Crystal & Symmetry & Case & Functional & Remark & Result \\
\hline
CuAuRh$_{2}$Mg$_{4}$ & R-3m & neutral Rh antisite on the Cu site (RhCu), supercell size: 32 atoms, reference: pure elements & DFT (r2SCAN) & - & formation energy -1.2 eV \\
SrB6 & Pm-3m & (110) surface, 8.9 Å film & PBEsol+D3(BJ) & doubtful: it includes the strain energy of another functional's geometry & surface energy γ 3.4 J/m^2 \\
δ-Al$_{3}$Pd$_{2}$ & - & Sn incorporated on the Pd sublattice (SnPd), substituted fraction x = 1/18 & r2SCAN+SOC & - & density of states N(E) averaged over approximately E$_{F}$ ± 0.4 eV 0.201 states/eV per atom \\
PtFe$_{4}$ (110) surface & I4/m & slab thickness = 9.2 Å & r2SCAN+rVV10 & doubtful: it includes the strain energy of another functional's geometry & surface energy γ 3.0 J/m^2 \\
Si$_{6}$CGe$_{5}$ & C222 & Ga incorporated on the Si sublattice (GaSi) (next to 1 C), substituted fraction x = 1/12 & TM & - & calculated E$_{LUMO}$ − E$_{HOMO}$ 0.000 eV \\
CsO$_{3}$Br (11-20) surface & R3m & slab thickness = 12.9 Å & DFT-PBEsol & - & conduction band minimum below the vacuum level 2.5 eV \\
Hf4Zr2FeAs2 & Amm2 & - & DFT-PBEsol & - & longitudinal wave velocity of the polycrystalline aggregate 4.707 km s⁻¹; S-wave velocity of the polycrystalline material 2.633 km s⁻¹; θ$_{D}$ from the mean sound velocity 330.8 K \\
CuCNS & P6$_{3}$mc & Ge incorporated on the N sublattice (GeN), substituted fraction x = 1/8 & DFT (r2SCAN) & - & a 3.778 angstrom; c lattice constant 11.13 angstrom; average nearest-neighbor distance at the doped site 1.703 angstrom; change in average atomic volume 1.562 % \\
V$_{7}$Si (100) surface & I4/mmm & slab thickness = 8.4 Å & DFT (LDA) & - & workfunction 5.0 eV \\
PtSnZr$_{2}$Se$_{8}$ & P3m1 & P incorporated on the Se sublattice (PSe) (site 3 of 8), substituted fraction x = 1/32 & PET-OMAD-S+D3(BJ) (machine-learned potential) & - & substitution energy E$_{sub}$ 1.6 eV \\
AlAgAu$_{14}$ & P4/mmm & neutral Al antisite on the Au site (AlAu) (site 3 of 5), supercell size: 32 atoms, reference: pure elements & hybrid DFT (HSE06) & doubtful: it includes the strain energy of another functional's geometry & formation energy -0.8 eV \\
AlPt$_{2}$Cr & P4/mmm & neutral vacant Cr site (VCr), 32-atom supercell & DFT (r2SCAN) & - & density of states N(E) averaged over approximately E$_{F}$ ± 0.4 eV 0.466 states/eV per atom; spin polarisation near the Fermi level 39.10 %; cell spin magnetic moment 27.3 Bohr magnetons; maximum spin magnetic moment on a single atom 3.514 Bohr magnetons \\